Simulation summary

Crystal, Symmetry, Case, Theory, Calculated energy band gap [eV], experiment
cubic Li3Bi, -, -1.5% uniaxial strain parallel to [111], PBEsol0, 1.32, unstrained Li3Bi (Fm-3m): band gap 0.7 eV (thermal gap)
Cs4Au6S5, "P31m, #157", -, HSE06@PBE, 3.12, -
CsCaHfNbO6, F-43m, -, HSE, 3.84, -
In2Al2AsSb3, Pmm2, -1.6% biaxial strain in the (100) plane, HSE, 1.07, -